clean (110)-oriented RuAl surface, surface Ru atom (bonded to 6 Al and 4 Ru, and to O of the adsorbate; level with the adsorbate-free surface's top heavy atom) beside reacted SiMe3(OMe) (split into C3H9OSi (on Al and Ru) and CH3 (on Al and Ru)), coverage 1.00 × 10¹⁴ cm⁻² by PBEsol ΔSCF on r²SCAN+rVV10 geometries (remark: its lab check passed, but had no case like this; other products may be lower) => core-level Ru 3d5/2 binding-energy shift (relative to the substrate's own line) -0.02 eV